Computed values

Formula, Space group, System, Theory, Remark, Result
δ-Ni2Si(100) slab with one atom of its terminating Ni plane replaced by Pd, -, axes b < a < c, BEEF-vdW on rescaled rev-vdW-DF2 geometries, the same calculation in rev-vdW-DF2 missed its lab check on pure metals, segregation energy relative to the equivalent site 4.4 Å below the surface (negative if this site is favored) -0.55 eV
gas-phase ion-pair formation e⁻ + Ti(OMe)4(NHMe2) → Ti(OMe)4⁻ + HNMe2⁺ + e⁻, -, -, B2GP-PLYP-D3(BJ)//ωB97X-D3(BJ), not checked against measurements, 0 K thermochemical threshold energy 8.66 eV
step Mo((CH3)3CN)2(N(CH3)2)2* ⟶ Mo((CH3)3CN)2(CH3NCH2)(N(CH3)2)* + H* over Mo(110) bearing 4.6 × 10¹⁴ CN cm⁻², -, 1.75 nm² cell, harmonic transition-state theory on r2SCAN+rVV10//rev-vdW-DF2, "the same calculation in rev-vdW-DF2 missed its lab check on clean surfaces' barriers; the layer rearranges into a higher form than its reference, and a lower one may exist; the surface itself rearranges", "lg(k_rev/s⁻¹) at 300 °C, site-normalised, unit coverages 1.5"
rutile SnO2, P42/mnm, "Ca on Sn's site, charge -2", HSE06 (partly with r2SCAN force constants) + T-matrix, not checked against measurements; the defect's scattering is probably a little low; a charged defect's resonance can depend on the cell's size, "first (lowest) phonon-scattering resonance frequency, from phase shifts, whether sharp or broad 6.5 THz"
gaseous La(NH2)(OEt)2⁻, -, "doublet, anion of: amidodiethoxolanthanum", ωB97X-D3(BJ), -, d(La–N) 2.357 Å; La–O interatomic distance (central atom to ligand) 2.226 Å; N–La–O valence angle 107 deg; O–La–O angle 111 deg
a-SiO2 slab with a surface OH concentration of 4.1 per nm², -, "reaction O-H* + O-Ta(OEt)4* → (O)2Ta(OEt)3* + EtOH (later ligand exchange; following O-H* + Ta(OEt)5 → O-Ta(OEt)4* + EtOH; the grafted Ta is bonded to one O and one OH of the surface), 1.45 nm² cell", HSE06-D3(BJ)//r2SCAN+rVV10 with a ωB97M-V cluster correction, not checked against measurements; one patch of a glass that a learned potential made, "reaction energy ΔE with the products at infinite separation 0.75 eV; E_adsorbed products − E_reactants, before desorption -0.25 eV; desorption energy of the gas-phase product 1.00 eV"
the reaction CoCp(CO)2* → Co(cyclo[CCHCHCHCH])(CO)2* + H* on Co/Si-terminated CoSi(100) precovered with 5.1 CH3 per nm², -, 1.56 nm² cell, RPBE//rev-vdW-DF2, "the reactant is unbound in this method, so this means little", reaction barrier measured from the adsorbed reactant 0.42 eV
[Hg(C2H3N3)2(H2O)3]2+ in water, -, "distorted square pyramidal, singlet, ligand bound by 2 ring N, protonated at ring N ×2; ligand, in any protonation state: 1,2,4-triazole", ωB97M-V/SMD//B3LYP-D4 with no outer waters, a structure keeps a stray imaginary mode, ε_HOMO -10.996 eV; E_LUMO (possibly a diffuse state) 0.364 eV; continuum solvation energy -783.9 kJ mol⁻¹; dipole moment in the center-of-mass frame 6.49 D